Simulation summary

formula & space group & method & result \\
\hline
CoCrN2 & I-42d & r2SCAN meta-GGA & ε2 at 3 eV excluding the intraband (Drude) term 12; ε2 at 5 eV excluding the intraband (Drude) term 6.9 \\
YHfAs2 & R-3m & r2SCAN meta-GGA & ε2 at 0.5 eV excluding the intraband (Drude) term 11; ε2 at 0.75 eV excluding the intraband (Drude) term 11; ε2 at 1 eV excluding the intraband (Drude) term 7.1; ε2 at 1.25 eV excluding the intraband (Drude) term 5.5; ε2 at 1.5 eV excluding the intraband (Drude) term 5.4; ε2 at 2 eV excluding the intraband (Drude) term 7.3 \\